ST12 germanium, (001) facet, 3.6-Å-thick slab passivated with hydrogen / HSE06 hybrid DFT (remark: doubtful: the cells may differ in a second way, such as a distortion that only some of them made, so their differences needn't come from the stated change) / calculated direct gap E$_g$,dir: 3.638 eV